Computed values

## Ni3Al (Pmmn), (100) surface, 4.0 Å film
MS-PBEl results
density of states within about 0.2 eV of the Fermi level: 1.497 states/eV per atom

## orthorhombic TiCr₂O₄ (Fddd, no. 70)
HSE results
lattice constant a: 8.021 Å
lattice constant b: 8.051 Å
lattice constant c: 11.16 Å

## tetragonal lanthanum tantalate (LaTaO₄) (I4₁/a, no. 88), (101) slab, 14.6-Å-thick slab
HSE results
ionization energy: 6.16 eV

## orthorhombic MgBa₃Ge₂ (Ibam, no. 72), (010) slab, 7.7-Å-thick slab
HISS results
electron affinity: 1.64 eV

## monoclinic HgAg₂SiS₂Se₂ (C2, no. 5), substitutional Sb on the Se site, 1/8 substitution
HSE results
remark: doubtful: it includes the strain energy of another functional's geometry
substitution energy: 1.70 eV

## orthorhombic Ag₂SiTe₃ (Cmc2₁, no. 36), (010) slab, 11.4-Å-thick slab
WC results
remark: doubtful: it includes the strain energy of another functional's geometry
surface energy: 0.22 J/m2

## monoclinic In₂Cs₂As₂O (C2/m, no. 12)
GGA-PBEsol results
bulk modulus: 27 GPa

## orthorhombic NiPdTe (Pnma, no. 62), (010) slab, 9.4-Å-thick slab
TM results
density of states within about 0.2 eV of the Fermi level: 0.611 states/eV per atom

## hexagonal FeZr₆As₂ (P6̄2m, no. 189), substitutional P on the As site, 1/6 substitution
r²SCAN results
lattice constant a: 7.499 Å
lattice constant c: 3.551 Å
mean distance from the doped site to its 9 nearest neighbours: 2.841 Å
change in volume per atom: -0.706 %

## Co6NiGe4 (P3m1), neutral Ge vacancy (next to 10 Co), 33-atom cell, from the pure elements
GGA-PBEsol results
formation energy: 1.83 eV

## η-Fe₅Si₃, substitutional Pt on the Fe site (15-fold site), 1/20 substitution
LDA results
density of states within about 0.4 eV of the Fermi level: 0.970 states/eV per atom
spin polarisation near the Fermi level: -32.22 %
net spin moment of the cell: 26.94 μB
largest spin moment on one atom: 1.712 μB

## Nb₈Ta, film with its surfaces parallel to the (100) planes, thickness of about 10 Å, with substitution of the outermost Nb by Hf
optPBE-vdW results
work function: 3.67 eV

## triclinic NiSe₅SF₂ (P1, no. 1)
HSE results
calculated band gap: 1.90 eV

## Sn₂TeSe₆, neutral Te antisite on the Sn site in a sheet, calculated in a cell of 27 atoms
r²SCAN results
ionization energy: 5.81 eV

## tetragonal Si₄CSn₃ (P4̄m2, no. 115)
HSE results
density of states within about 0.4 eV of the Fermi level: 0.172 states/eV per atom

## orthorhombic In₃AsSSe₂ (Pmn2₁, no. 31)
SevenNet-l3i5 (machine-learned potential) results
remark: without LO-TO splitting
highest zone-center phonon frequency: 273 cm-1

## tetragonal hafnium oxide (HfO₂) (P4₂/nmc, no. 137), (100) slab, 7.1-Å-thick slab
PET-OMat-S+D3(BJ) (machine-learned potential) results
remark: doubtful: the cells may differ in a second way, such as a distortion that only some of them made, so their differences needn't come from the stated change
surface energy: 1.38 J/m2

## monoclinic Cu₃Ag₂Pd₄ (C2/m, no. 12), neutral H interstitial, calculated in a cell of 36 atoms
rev-vdW-DF2 results
density of states within about 0.4 eV of the Fermi level: 0.482 states/eV per atom

## Au6Ag5Cu (Immm)
EAM (force field) results
bulk modulus: 142 GPa

## trigonal ordered Ba₀.₅Sr₀.₅PdP (P3̄m1, no. 164), substitutional Se on the P site, 1/8 substitution
HSE results
density of states within about 0.4 eV of the Fermi level: 0.281 states/eV per atom

## hexagonal Ni₂BaSi (P6₃/mmc, no. 194)
GGA-PBEsol results
density of states within about 0.2 eV of the Fermi level: 0.759 states/eV per atom
shear modulus (Hill average): 29.80 GPa
Young's modulus (Hill average): 79.55 GPa
elastic constant C11: 170.6 GPa
elastic constant C12: 65.98 GPa
elastic constant C13: 36.83 GPa

## NiFe (I41/amd), (101) surface, 12.5 Å film
r²SCAN results
mean distance to the nearest neighbour: 2.446 Å
distance between the film's outermost nuclei: 11.59 Å
shortest distance between two atoms: 2.394 Å

## W2Fe3Al2 (R3m), Ru substituting for Fe (site 3 of 3), 1 in 12
WC results
calculated gap between filled and empty levels: 0.000 eV

## triclinic Cu₂Ag₇ (P1̄, no. 2), (100) slab, 9.6-Å-thick slab
HSE results
remark: doubtful: a label or description may not fit the structure that was computed
work function: 3.95 eV

## orthorhombic Sc₅As₄Se (Immm, no. 71), neutral Sc vacancy defect (site 2 of 3), 30-atom host supercell, chemical potentials taken from the elemental phases
r²SCAN+D3(BJ) results
formation energy: 4.74 eV

## Ti2Ta2Zn (Fmmm), (100) surface, 6.9 Å film
r²SCAN results
surface energy: 2.21 J/m2

## tetragonal ordered AlP₀.₅Sb₀.₅ (I4̄2d, no. 122), substitutional Sn on the Sb site, 1/16 substitution
r²SCAN+rVV10 results
calculated widest gap near the Fermi level: 0.999 eV
calculated gap between filled and empty levels: 0.120 eV

## CrRh3 (Pm-3m), (111) surface, 8.6 Å film
r²SCAN results
work function: 4.74 eV

## monoclinic Mo₃Nb₂Se₁₀ (Cm, no. 8), nanosheet, layer count 2
BEEF-vdW results
density of states within about 0.2 eV of the Fermi level: 0.266 states/eV per atom

## Ag3Al (C2/c), neutral Ag vacancy (next to 8 Ag and 4 Al), 32-atom cell, Ag-rich
PET-OMAD-S (machine-learned potential) results
formation energy: 0.92 eV

## rhombohedral ordered CaMg₁.₅Zn₀.₅ (R3̄m, no. 166)
LDA results
density of states within about 0.4 eV of the Fermi level: 0.658 states/eV per atom

## ScPd2Ni (P4/mmm), Cu substituting for Ni, 12.5% Cu
r²SCAN results
remark: doubtful
net spin moment of the cell: 2.328 μB